According to PBEsol ΔSCF on r2SCAN+rVV10 geometries, a surface Hf atom (bonded to 6 O, and to O of the adsorbate; 3.3 Å below the adsorbate-free surface's top heavy atom) beside intact adsorbed CF3COOH on amorphous HfO2 surface at a coverage of 6.7 OH per nm² (surface concentration Γ = 0.84 nm⁻²) (remark: its lab check passed, but had no case like this; one small patch, and a learned potential made the glass; at best metastable, as a reacted form is lower; a bond of the surface opens; less sure for a transition metal in a compound) has a core-level Hf 4f7/2 binding-energy shift (relative to the substrate's own line) of 0.14 eV.